Computed values

DFT (r2SCAN) gives Ta3Li2N5 (C2/m, no. 12) a bulk modulus of 250 GPa.